DFT results

r2SCAN+D3(BJ)-ATM gives a neutral Ga-site vacancy (site 1 of 3) in AlGa3InP5 in R3m, rhombohedral (40-atom simulation cell) (remark: doubtful: the moment doesn't fit the electron count, so bands are partly filled on this k-mesh) a net spin moment of the cell of 1.194 μB and a largest spin moment on one atom of 0.337 μB.
DFT (PBEsol) predicts that a neutral As-site vacancy (site 5 of 6) in ordered Ga0.875Al0.125As in Pm, monoclinic (32-atom simulation cell) (remark: doubtful) has a net spin moment of the cell of 0.187 μB and a largest spin moment on one atom of 0.017 μB.
WC predicts that Se on the I site (site 1 of 3) in ordered AgBr0.25I0.75 in P3m1, trigonal (1-in-12 replacement) (remark: doubtful) has a net spin moment of the cell of 0.480 μB and a largest spin moment on one atom of 0.123 μB.
DFT (PBE) predicts that Pb substituting for Li in layered LiCoO2 in R-3m (under +2% of biaxial strain in the (0001) plane, 12.5% Pb) has a net spin moment of the cell of 1 μB and a largest spin moment on one atom of 0.149 μB.
DFT (r2SCAN) gives N substituting for O (site 2 of 3) in TiGe3O8 in C2/m (12.5% N) a net spin moment of the cell of 1 μB and a largest spin moment on one atom of 0.636 μB.
DFT (PBEsol) predicts that N on the O site (site 1 of 3) in Si2CO6 in C2, monoclinic (16.7% N-doped) has a net spin moment of the cell of 1 μB and a largest spin moment on one atom of 0.387 μB.
PBE+D3(BJ) gives Sb on the S site (next to 3 Ga) in GaInSSe in P3m1, trigonal (12.5% Sb-doped) (remark: doubtful: the moment doesn't fit the electron count, so bands are partly filled on this k-mesh) a net spin moment of the cell of 0.561 μB and a largest spin moment on one atom of 0.058 μB.
DFT (PBE) gives a neutral Sc-site vacancy in ordered Sc0.5Al0.5N in R-3m, rhombohedral (28-atom simulation cell) (remark: doubtful: the moment doesn't fit the electron count, so bands are partly filled on this k-mesh) a net spin moment of the cell of 0.519 μB and a largest spin moment on one atom of 0.050 μB.